Simulation summary

With hybrid DFT (HSE06), we obtain for near-interface oxygen vacancy in a-SiO2/a-InGaZnO4 (site in the amorphous InGaZnO4 film, 0.8 Å off interface 1, bonds to 1 gallium, 1 indium and 1 silicon) (remark: one site in one model) a net spin moment, q = +1 of 1 μ_B, a minimum Si-Ga distance across the vacancy (q = +1) of 3.69 angstrom and a maximum Hirshfeld spin moment on a single atom (Si), charge state +1 of 0.52 μ_B.

Calculations on an O vacancy near the interface of SiO2 on polar 4H-SiC surfaces (5.0 Å into the amorphous SiO2 from interface 1, the Si face (0001) of 4H-SiC against SiO2, site bonded to 2 Si) with hybrid DFT (HSE06) (remark: one site in one model) yield a net spin moment, q = +2 of 0.00 μ_B and a shortest Si···Si separation across the vacancy, charge state +2 of 5.15 angstrom.

Calculations on a Si dangling bond (backed by three Si) with added Cl near the interface of Al2O3 on Si(001) (0.9 Å into the Si from interface 1, the upper (001) face of Si against Al2O3) with hybrid DFT (HSE06) (remark: one site in one model; the passivant doesn't stay bonded at the defect; the defect moves or rebonds away from this site) yield a net spin moment, q = -2 of 0.00 μ_B, a nearest-neighbor distance of the Cl atom, to Si, charge state -2 of 2.368 angstrom and a net atomic charge on the Cl atom from IAO population analysis, charge state -2 of -0.38 e.

Calculations on the NH3 + holey h-BN system (one molecule on a free-standing single layer, six atoms of one ring removed, 6 rim atoms bearing one H apiece) (chemisorbed) with r²SCAN+rVV10 (remark: the molecule pulls one of the sheet's atoms from its place; one such state, which may not be the lowest) yield a net spin magnetic moment μ_s of 0.00 μ_B.

With hybrid DFT (HSE06), we obtain for an O vacancy with added N near the interface of amorphous HfO2 on amorphous In2O3 (0.0 Å into the amorphous HfO2 from interface 1) (remark: one site in one model) a net spin moment, q = +1 of 0.00 μ_B, a nearest-neighbor distance of the N atom, to O, charge state +1 of 1.478 angstrom and a net atomic charge on the N atom from IAO population analysis, charge state +1 of -0.58 e.

Calculations on an O vacancy with added N near the interface of amorphous HfO2 on amorphous InGaZn4O7 (1.8 Å into the amorphous InGaZn4O7 from interface 1) with hybrid DFT (HSE06) (remark: one site in one model) yield a net spin moment, q = 0 of 1 μ_B, a nearest-neighbor distance of the N atom, to Ga, charge state 0 of 1.875 angstrom, a net atomic charge on the N atom from IAO population analysis, charge state 0 of -0.88 e and a maximum Hirshfeld spin moment on a single atom (N), charge state 0 of 0.75 μ_B.

With hybrid DFT (HSE06), we obtain for V_O with 2 N substituting for 2 adjacent O, near the amorphous Al2O3/amorphous InGaZnO4 interface (5.1 Å from interface 1 on the amorphous Al2O3 side) (remark: one site in one model) a net spin moment, q = +2 of 0.00 μ_B.

Calculations on an O vacancy near the interface of monoclinic HfO2(001) on amorphous SiO2 (mixed Hf/Si coordination (1 Hf, 1 Si), 0.6 Å inside a-SiO2 from interface 1) with hybrid DFT (HSE06) (remark: one site in one model) yield a net spin moment, q = +2 of 0.00 μ_B and a minimum Si-Hf distance across the vacancy (q = +2) of 4.31 angstrom.

With hybrid DFT (HSE06), we obtain for O vacancy with added N near the amorphous HfO2/amorphous InGa3Zn2O8 interface (2.5 Å from interface 1 on the amorphous InGa3Zn2O8 side) (remark: one site in one model) a net spin moment, q = +3 of 0.00 μ_B, a nearest-neighbor distance of the N atom, to O, charge state +3 of 1.39 angstrom and a net atomic charge on the N atom from IAO population analysis, charge state +3 of -0.12 e.

Calculations on N on S's site beside N on S's site in the same plane in free-standing monolayer 2H-WS2 with hybrid DFT (HSE06) (remark: such sites, shapes and spins missed their lab check) yield a spin magnetic moment per supercell, charge state +1 of 1 μ_B, a spin magnetic moment per supercell, charge state 0 of 0.0 μ_B, a spin magnetic moment per supercell, charge state -1 of 1 μ_B and a spin magnetic moment per supercell, charge state -2 of 0.0 μ_B.

With hybrid DFT (HSE06), we obtain for interstitial O near the interface of amorphous Al2O3 on amorphous InGaZn4O7 (0.6 Å into the amorphous InGaZn4O7 from interface 2, bonded to 1 In + 1 O + 1 Zn at charge 0, bonded to 1 Al + 2 In + 1 Zn at charge -2) (remark: one site in one model) a net spin moment, q = -2 of 0.00 μ_B, a nearest-neighbor distance of the O atom, to Al, charge state -2 of 1.905 angstrom and a net atomic charge on the O atom from IAO population analysis, charge state -2 of -0.94 e.

Calculations on F_Se substitutional impurity in unsupported Janus monolayer MoSSe with 2H structure with hybrid DFT (HSE06) (remark: the spin is unsure; such sites, shapes and spins missed their lab check) yield a spin magnetic moment per supercell, charge state -1 of 2 μ_B.

With hybrid DFT (HSE06), we obtain for Ge substituting for Se in free-standing monolayer 1T-PtSe2 (remark: such sites, shapes and spins missed their lab check) a spin magnetic moment per supercell, charge state +1 of 1 μ_B, a shortest Ge–Pt bond length, charge state +1 of 2.35 angstrom, a Bader charge on Ge (q = +1) of 0.89 e, a spin magnetic moment per supercell, charge state 0 of 0.0 μ_B, a shortest Ge–Pt bond length, charge state 0 of 2.37 angstrom and a Bader charge on Ge (q = 0) of 0.88 e.

With hybrid DFT (HSE06), we obtain for V_Se–C_Se vacancy–substitution complex, coplanar, in isolated monolayer 2H-WSe2 (remark: such sites, shapes and spins missed their lab check) a spin magnetic moment per supercell, charge state +1 of 1 μ_B, a shortest C–W bond length, charge state +1 of 1.99 angstrom, a Bader charge on C (q = +1) of -1.08 e, a spin magnetic moment per supercell, charge state 0 of 0.0 μ_B, a shortest C–W bond length, charge state 0 of 2.03 angstrom and a Bader charge on C (q = 0) of -1.08 e.

Calculations on Al adatom defect on a suspended 1T-PtS2 monolayer with hybrid DFT (HSE06) (remark: the same atoms are lower as another defect; such sites, shapes and spins missed their lab check) yield a spin magnetic moment per supercell, charge state -1 of 0.0 μ_B, a shortest Al–S bond length, charge state -1 of 2.19 angstrom, a height of the Al atom above the outermost atomic plane (q = -1) of 0.36 angstrom and a Bader charge on Al (q = -1) of 2.24 e.

With hybrid DFT (HSE06), we obtain for the hydrogen–nitrogen-vacancy complex in the vicinity of the Si(001)–Si3N4 interface (depth in Si = 0.1 Å, relative to interface 1) (remark: one site in one model) a net spin moment, q = +1 of 1 μ_B, a nearest-neighbor distance of the H atom, to Si, charge state +1 of 1.51 angstrom, a net atomic charge on the H atom from IAO population analysis, charge state +1 of -0.20 e and a maximum Hirshfeld spin moment on a single atom (Si), charge state +1 of 0.26 μ_B.